Computed values

Ge at the Σ11 (332) symmetric tilt grain boundary about [1-10] in bcc Mo, Mo substitutional site, 3.8 Å off the boundary plane, 1 solute/0.93 nm² | r²SCAN (remark: this method missed its lab check) | energy of the segregated solute minus that of the solute on a substitutional site in bulk Mo: 0.02 eV